First-principles data

compound  symmetry  method  remark  highest phonon frequency [cm-1]
Ba₄YIr₃O₁₂  C2/m, no. 12  r²SCAN  has imaginary modes; may be too low, without LO-TO splitting  798